{"compound": "ordered Cd0.5Zn0.5S", "space_group": "R3m, No. 160", "system": "uniaxial strain ∥ [0001]: -2.4%, transverse dimensions constant", "method": "PBEsol", "computed band gap [eV]": 1.35}
{"compound": "Li3Pb", "space_group": "Fm-3m", "method": "PET-MAD-S 1.6 (machine-learned potential)", "shear modulus (Hill average) [GPa]": 16.29, "Young's modulus (Hill average) [GPa]": 40.66, "elastic constant C11 [GPa]": 33.88, "elastic constant C12 [GPa]": 23.34, "elastic constant C44 [GPa]": 33.08, "Poisson's ratio (Hill average)": 0.248}
{"compound": "Cl2Pb", "space_group": "P4_2/mnm, No. 136", "method": "GLLB-SC", "hole mass (harmonic mean over directions) [m_e]": 1.264}
{"compound": "MoPtSe3Te", "system": "nanosheet", "method": "HSE06@PBE", "computed band gap [eV]": 0.76}
{"compound": "CoLuMnSi2", "space_group": "I-4m2, No. 119", "method": "PBEsol", "formation energy [eV per atom]": -0.74}
{"compound": "ordered Zr0.25Hf0.75Si", "space_group": "Pmm2, No. 25", "system": "under 9 GPa pressure", "method": "PBE", "longest distance from Si to its first shell of neighbours [Å]": 2.973, "change in volume [%]": -7.412}
{"compound": "ClTeY", "space_group": "P6_3mc, No. 186", "system": "in the unit cell of BiTeCl", "method": "PW91", "computed smallest direct gap [eV]": 2.115}
{"compound": "Ta4AlGeC2", "space_group": "P-6m2", "method": "LDA", "density of states within about 0.2 eV of the Fermi level [states/eV per atom]": 0.350}